Calculated properties

| Compound | Method | Average volume per atom [Å3/atom] |
|---|---|---|
| K2NiF4-type Sr2HfO4 | DFT-HSE06 | 15.2 |